First-principles data

ordered Mg₀.₅Zn₀.₅O [R3m], at 4 GPa by PBEsol => average electron effective mass 0.25 m₀
Cd₂PbS₂Se [P3m1] by HSE06 => computed minimum vertical band gap 2.022 eV
Ba₆SiN₂Te [P6̄m2] by PBE => formation energy from the elements -0.69 eV per atom
MoCr₂TaCN₃ [P3m1] by SevenNet-l3i5 (machine-learned potential) => volume per atom 9.8 Å3/atom